Calculated properties

β-W(100) deposited on Zr(101̄0)
functional: r²SCAN+rVV10
work of separation: 4.97 J/m²
shortest distance across: 2.62 Å
contact potential: 0.667 eV

Pb₃O₄(100) deposited on SnO₂(110)
functional: r²SCAN+rVV10
work of separation: 0.741 J/m²
shortest distance across: 2.09 Å
interface dipole: -0.678 eV